Simulation summary

sulvanite Cu3NbTe4 in P-43m | HSE06 hybrid DFT | calculated least direct gap: 2.04 eV
TeCl6 in R-3 | r2SCAN+D4 | volume: 27.9 Å³ per atom
Na7Lu3Ti2O12 in C2/m | HSE06 hybrid DFT | calculated band gap: 4.48 eV
BaPdP2 in Cmcm | r2SCAN+rVV10 | net magnetic moment: 0.00 μB per atom